Compound  Symmetry  Theory  V/N [Å^3/atom]
ordered Cu3Sn0.5Ge0.5  Pmm2, #25  SevenNet-0 (machine-learned potential)  13.6